r²SCAN+rVV10 run on silicon (100) surface, initially bare with p(2×2) buckled dimers, with 3.4 × 10¹⁴ F atoms/cm² adsorbed, reaction HF(g) → F(surface) + 1/2 H2(g), surface area of 1.18 nm² per cell (remark: this method missed its lab check on metals) finished: mean reaction energy (from zero up to this coverage) = -2.06 eV
transition-state theory on rev-vdW-DF2//r²SCAN+rVV10 run on bare Mo(110), reaction Mo(NtBu)2(NMe2)2 → Mo(NtBu)2(NMe2)* + NMe2* (Mo(NtBu)2(NMe2)2 = bis(tert-butylimido)bis(dimethylamido)molybdenum) at a full inhibitor layer of acetylacetone (enol) (bound by Hacac → C5H7O2* + ½ H2; 3.3 per nm²), 1.54 nm² cell, gas at 10 Pa (remark: not checked against measurements; from a constrained structure, not a true saddle; the final products' energy is unknown; with estimated vibrations) finished: log10 of the net rate per site in s⁻¹, ignoring competing reactions (150 °C) = -65.8, log10 of the net rate per site in s⁻¹, ignoring competing reactions (250 °C) = -54.6, log10 of the net rate per site in s⁻¹, ignoring competing reactions (350 °C) = -47.0
hybrid DFT (HSE06) run on wurtzite AlN [P63mc], Re on Al's site (remark: spin-orbit coupling matters here, and is left out; less sure for a partly filled d or f shell; the host's gap may be too narrow) finished: transition level above valence band (+3/+2) = 0.62 eV, transition level below conduction band (+3/+2) = 4.98 eV, transition level above valence band (+2/+1) = 2.31 eV, transition level below conduction band (+2/+1) = 3.29 eV, transition level above valence band (+1/0) = 3.21 eV, transition level below conduction band (+1/0) = 2.39 eV
RPBE//rev-vdW-DF2 run on NbBr4 [C2/m] (remark: not checked against measurements) finished: harmonic free energy of formation at 200 °C (from solid Nb and Br2 gas at 1 bar) = -0.543 eV/atom, harmonic free energy of formation at 300 °C (from solid Nb and Br2 gas at 1 bar) = -0.479 eV/atom, harmonic free energy of formation at 400 °C (from solid Nb and Br2 gas at 1 bar) = -0.416 eV/atom
transition-state theory with Eckart tunneling on ωB97M-V//ωB97X-D3(BJ) run on the gas-phase ligand exchange RhCl(CO)2 + SiH2Cl2 → RhH(CO)2 + SiHCl3 (remark: not checked against measurements; overstated, as the saddle lies below the reactants) finished: log10 of the reaction probability per collision (100 °C, high-pressure limit) = 0.0, log10 of the reaction probability per collision (200 °C, high-pressure limit) = -0.4, log10 of the reaction probability per collision (300 °C, high-pressure limit) = -1.1, log10 of the reaction probability per collision (400 °C, high-pressure limit) = -1.8
HSE06-D3(BJ)//r²SCAN+rVV10 run on H-covered GaN(0001), reaction AlCH3(g) → AlCH3* (adsorption of a growth species), H on three top atoms in four, 1.05 nm² cell (remark: not checked against measurements) finished: adsorption energy (negative if bound) = -3.03 eV
r²SCAN+rVV10 run on amorphous SiO2 film surface with an areal OH density of 4.1/nm², reaction O-H* + Ir(acac)3 → O-Ir(acac)2* + Hacac (Ir(acac)3 = tris(acetylacetonato)iridium) at a full inhibitor layer of (dimethylamino)trimethylsilane (bound by SiMe3(NMe2) + H* → SiC3H9* + C2H7N; 2.8 per nm²), less one molecule per cell,, A = 1.45 nm² per cell (remark: not checked against measurements; one patch of a glass that a learned potential made; the slab has a lower form) finished: reaction energy (from the separated reactants to the adsorbed products) = 0.35 eV, reaction energy (from the separated reactants to the separated products) = 1.41 eV
r²SCAN+rVV10 run on amorphous Si3N4 with 4.3 NH2 and 4.3 NH per nm², (cyclopentadienyl)tris(dimethylamido)hafnium adsorbed on a full inhibitor layer of butanoic acid (bound by nPrCOOH + NH2* → C4H7O2* + NH3; 4.3 per nm²), 1.16 nm² cell (remark: not checked against measurements; one patch of a glass that a learned potential made; the slab has a lower form) finished: molecular adsorption energy (negative if bound) = -0.88 eV
a collision-limit estimate on ωB97M-V//PBE0-D3(BJ) run on gas-phase reaction GaH2(NHMe) → GaH2 + NHMe (remark: not checked against measurements) finished: log10 of an upper bound on the high-pressure rate constant in s⁻¹ (200 °C) = -21.0, log10 of an upper bound on the high-pressure rate constant in s⁻¹ (300 °C) = -14.2, log10 of an upper bound on the high-pressure rate constant in s⁻¹ (400 °C) = -9.3
r²SCAN molecular dynamics run on single layer of MoS2, one impact of a neutral 75 eV Ar atom, incident perpendicular to a 0 K slab, targeted 0.1 Å from the middle of the widest opening between the top atoms, undeflected path passing 1.73 Å from one top S atom and 1.87 Å from another, depths positive below and negative above the uppermost host atom (remark: one trajectory, not a mean) finished: depth of the projectile (at 0.7 fs) = -3.27 Å, depth of the projectile (at 4.1 fs) = -2.62 Å, depth of the projectile (at 7.5 fs) = -1.97 Å, depth of the projectile (at 11 fs) = -1.32 Å, depth of the projectile (at 14.6 fs) = -0.68 Å, depth of the projectile (at 18.5 fs) = -0.03 Å
ωB97X-D3(BJ) run on gaseous AlMe(NEt2)⁺, singlet, cation of: (diethylamido)(methyl)aluminium finished: Hirshfeld charge on the Al atom = 0.76 e, Hirshfeld charge on the methyl ligand = 0.00 e, Hirshfeld charge on the diethylamido ligand = 0.25 e
ωB97M-V//ωB97X-D3(BJ) run on gaseous RuI2(CO)3, name: tricarbonyldiiodoruthenium finished: I 5p share of the orbital emptied by vertical ionization = 78 %, Ru 4d share of the orbital emptied by vertical ionization = 20 %, root-mean-square radius of the orbital emptied by vertical ionization = 2.7 Å
ωB97M-V/SMD//B3LYP-D4 run on Si–N bond cleavage in Si(OH)3-NHCH3 (a cluster model of SiCN) by HF together with H3O⁺ in aqueous solution, reactants plus 3 explicit H2O, preformed etchant complex conc. 1 M, associative mechanism (remark: this method missed its lab check; ωB97M-V's Si-N barriers are far below those from measured etch rates) finished: Gibbs energy barrier at 25 °C (largest rise from the reactants or any minimum reached first) = 36.2 kJ/mol, log10 of the Eyring rate per bond in s⁻¹ (25 °C, 1 mol/L of preassociated etchant) = 6.4
DFT (r2SCAN) run on Al3Ni [Pnma], Al_Ni–Ni_i complex, lowest-energy configuration found finished: relaxation volume (128-site supercell) = 19.4 Å³
r²SCAN+rVV10 run on clean W(110) surface, Cl atom (in Cl2Si; bonded to Si, and to W of the surface) of reacted Si2Cl6 (split into ClSi (on W), Cl2Si (on W) and 3 × Cl (on W)), surface concentration Γ = 0.88 nm⁻² (remark: other products may be lower) finished: bond length Cl-Si = 2.30 Å, bond length Cl-W (to the surface) = 2.58 Å, height above the adsorbate-free surface's top heavy atom = 2.7 Å
HSE06 ΔSCF on r²SCAN+rVV10 geometries run on hydroxyl-terminated wurtzite ZnO(0001) with bridging OH at a surface density of 5.6 nm⁻², surface O atom (bonded to 2 Zn, and to Zn of the adsorbate; 0.2 Å above the adsorbate-free surface's top heavy atom) beside the adsorbed product of the step O-ZnEt* + H2O → O-Zn(OH)* + C2H6 (earlier: ZnEt2 binds at O-H and loses Et as C2H6), surface concentration Γ = 0.92 nm⁻² (remark: its lab check passed, but had no case like this; the slab has an unscreened polarization field; the slab's own field lowers the top's lines by roughly 0.2 eV against the substrate's; the product may have lower forms) finished: core-level O 1s binding energy (from the vacuum level of the adsorbate-free surface, calibrated to one measured line) = 532.42 eV, core-level O 1s binding-energy shift (relative to the substrate's own line) = -0.69 eV
PBE0-D3(BJ) run on gas-phase reaction RuF6 + NH3 → RuF5(NH2) + HF (remark: not checked against measurements; the functionals disagree widely; the reactants first form a complex; the barrier from the reactants' complex may be much higher) finished: activation enthalpy at 298 K (one step, from separated reactants) = -18.0 kJ/mol, activation entropy at 298 K and 1 bar (one step, from separated reactants) = -117 J/(mol K)
DFT (PBEsol) run on rutile TiO2 with 2 Al for Ti and 1 O vacancy in 8 formula units, lowest arrangement found, (110) film clamped to the lattice of IrO2, space group Cm (remark: not checked against measurements) finished: strain energy relative to the stress-free cell = 113.6 meV per formula unit, mean in-plane stress (positive if tensile) = 7.9 GPa, strain imposed on the film's plane through the basal lattice constant (positive if tensile) = -1.66 %, strain imposed on the film's plane through lattice constant c (positive if tensile) = 7.02 %
r²SCAN + T-matrix and Boltzmann transport run on diamond-cubic Ge [Fd-3m], N on Ge's site, charge -1, no free-carrier scattering (remark: this method missed its lab check on dopants that give free carriers; sensitive to a small gap between the defect's levels) finished: lattice thermal conductivity at 300 K (1e17 defects/cm³) = 60.4 W/(m K), lattice thermal conductivity at 300 K (1e18 defects/cm³) = 60.1 W/(m K), lattice thermal conductivity at 300 K (1e19 defects/cm³) = 57.3 W/(m K), lattice thermal conductivity at 300 K (1e20 defects/cm³) = 42.0 W/(m K), lattice thermal conductivity at 300 K (1e21 defects/cm³) = 17.1 W/(m K)
ωB97X-D3(BJ) run on gaseous TeH(NMe2)⁻, doublet, in loosely held pieces, anion of: (dimethylamido)hydridotellurium finished: Hirshfeld charge on the Te atom = -0.76 e, Hirshfeld spin population on the Te atom = 0.02
r²SCAN+rVV10//rev-vdW-DF2 run on surface reaction Al(CH3)3I_ads + Cu_ads → Al(CH3)2I_ads + Cu(CH3)_ads on Al-terminated θ-CuAl2(001) (remark: the same calculation in rev-vdW-DF2 missed its lab check; the surface itself rearranges; only an estimate, as no saddle converged) finished: activation barrier from the separately adsorbed reactants = 0.98 eV
CCSD(T)//ωB97X-D3(BJ) run on the gas-phase dissociative electron attachment e⁻ + GaMe(OMe)2 → Ga(OMe)2 + CH3⁻ (remark: not checked against measurements) finished: thermochemical threshold energy at 0 K = 3.26 eV
DFT (r2SCAN) run on amorphous oxide with a metal composition of In:Ga:Zn = 5:1:6, Zn atom (bonded to 4 O; 3.55 Å from the defect) at an O vacancy (charge 0; the missing O was bonded to 2 In and 2 Zn; nearest metals In at 1.4 Å, Zn at 2.2 Å, Zn at 2.6 Å, Zn at 2.6 Å and In at 2.7 Å) (remark: such values missed their lab check; a learned potential made the glass) finished: quadrupole coupling C_Q of ⁶⁷Zn = 11.1 MHz, field-gradient asymmetry η = 0.84
rev-vdW-DF2//r²SCAN+rVV10 run on otherwise unpassivated InP(110) surface, reaction CH3* → CH3(g) (desorption of a radical) at a surface In atom, with a bare neighbouring P atom, 1.47 nm² surface cell (remark: not checked against measurements) finished: desorption energy = 1.10 eV